First-principles data

Calculations on N on Si's site near the interface of SiO2 on Si(001) (model 2) (0.8 Å into the a-SiO2 from interface 1) with hybrid DFT (HSE06) (remark: one site in one model; shallow levels aren't counted; includes a wider rearrangement of the stack; its rebonding leaves an atom further out short of a bond; its depth differs with its charge) yield a stable charge with the Fermi level at the VBM of Si of 1 e and a stable charge with the Fermi level at the CBM of Si of -1 e.
Calculations on missing O atom near the interface of a HfO2 film on Si(001) (depth 6.5 Å into a-HfO2 above interface 1, the upper Si(001) face) with TASK (remark: one site in one model; shallow levels aren't counted; a lower structure may be missing) yield a stable charge with the Fermi level at the VBM of Si of 2 e and a stable charge with the Fermi level at the CBM of Si of 1 e.
With DFT (r2SCAN), we obtain for interstitial H near the interface of Si3N4 on Si(111) (5.8 Å into the Si from interface 1, bonded to 2 Si at charge +1, bonded to 1 Si at charge -1) (remark: one site in one model; shallow levels aren't counted) a stable charge with the Fermi level at the VBM of Si of 1 e and a stable charge with the Fermi level at the CBM of Si of -1 e.
With hybrid DFT (HSE06), we obtain for interstitial H near the interfaces of the ZrO2/SiO2/Si(001) structure (interface 2 (first one between SiO2 and ZrO2), 0.7 Å into a-SiO2, bonded to 1 O (charge +1) or 1 Si (charge -1)) (remark: one site in one model; shallow levels aren't counted; includes a wider rearrangement of the stack; its depth differs with its charge) a stable charge with the Fermi level at the VBM of Si of 1 e and a stable charge with the Fermi level at the CBM of Si of -1 e.